monoclinic Sr3LaAlNb4SiO14 in P21, No. 4, H_{i} center by the study of a defect in HSE06 (with r2SCAN's lattice and size correction) -> H⁺ interstitial formation energy at the valence band edge with respect to gas-phase H2 (HSE06 hybrid functional) 1.45 eV
tetragonal Ca2HgCdMo4O16 in P-4, No. 81, H_{i} center by the study of a defect in HSE06 (with r2SCAN+rVV10's lattice and size correction) -> H⁺ interstitial formation energy at the valence band edge with respect to gas-phase H2 (HSE06 hybrid functional) -2.12 eV
Na3Sr2SbO6 in Fddd, interstitial H by the study of a defect in HSE06 (with r2SCAN's lattice and size correction) -> H⁺ interstitial formation energy at the valence band edge with respect to gas-phase H2 (HSE06 hybrid functional) -1.96 eV
tetragonal Cs2CdInOF5 in I4mm, No. 107, H_{i} center by the study of a defect in HSE06 (with r2SCAN+rVV10's lattice and size correction) -> H⁺ interstitial formation energy at the valence band edge with respect to gas-phase H2 (HSE06 hybrid functional) -2.18 eV
rhombohedral NaGaO2 (sodium metagallate) in R-3m, No. 166, H_{i} center by the study of a defect in HSE06 (with r2SCAN+rVV10's lattice and size correction) -> H⁺ interstitial formation energy at the valence band edge with respect to gas-phase H2 (HSE06 hybrid functional) -1.24 eV
monoclinic TiSn3O8 in P2/c, No. 13, H_{i} center by the study of a defect in HSE06 (with r2SCAN+rVV10's lattice and size correction) -> H⁺ interstitial formation energy at the valence band edge with respect to gas-phase H2 (HSE06 hybrid functional) -2.66 eV
hexagonal Ca3PbO in P63/mmc, No. 194, H_{i} center by the study of a defect in HSE06 (with r2SCAN's lattice and size correction) -> H⁺ interstitial formation energy at the valence band edge with respect to gas-phase H2 (HSE06 hybrid functional) 1.29 eV
tetragonal Sr2CaHgMo4O16 in P-4, No. 81, H_{i} center by the study of a defect in HSE06 (with r2SCAN+rVV10's lattice and size correction) -> H⁺ interstitial formation energy at the valence band edge with respect to gas-phase H2 (HSE06 hybrid functional) -2.21 eV